4H-silicon carbide, K_C center, 4H, C(h) site, charge state +1, 2 unpaired electrons, free-carrier scattering neglected, defect concentration 1×10²⁰ cm⁻³, directionally averaged by HSE06 (partly with r2SCAN force constants) + T-matrix and Boltzmann transport (remark: the same calculation in r2SCAN missed its lab check on dopants that give free carriers; the defect's scattering is probably a little low; leaves out scattering by the defect's spin or reorientation; from a small supercell, whose images affect the defect strongly) → κ_L at 200 K 290 W m⁻¹ K⁻¹, κ_L at 400 K 135 W m⁻¹ K⁻¹, κ_L at 600 K 93.7 W m⁻¹ K⁻¹